DFT results

Compound, Case, Theory, Remark, Activation energy from the adsorbed state [eV], ETS relative to the separated reactants [eV], "Ea,rev (from the adsorbed products) [eV]"
α-cristobalite SiO2(101) with an F coverage of 4.9 nm⁻², "ligand transfer F* + Htfac → tfac* + HF (tfac = trifluoroacetylacetonate), which hands tfac to a top Si atom (originally bonded to 3 O and 1 F), lateral cell area of 1.63 nm²", r2SCAN+rVV10, this method missed its lab check on barriers, 1.28, 0.68, 0.04